DFT results

## rock salt PbTe, neutral lead interstitial (Pb_i), 32-atom supercell
GGA-PBE results
maximum displacement of a host atom from its unrelaxed position: 0.377 angstrom

## 1T-SnS2, 2D sheet, 2 ML
HSEsol results
ionization potential (IP): 7.35 eV
experimental value: SnS2 (P-3m1): ionisation energy 6.44 eV (single crystal, 300 K, slight surface contamination, possible band bending, XPS)